First-principles data

CdZn3Se2Te2(11-20) slab in R3m, 8.4 Å thick layer by vdW-DF3-opt1 → IP 5.6 eV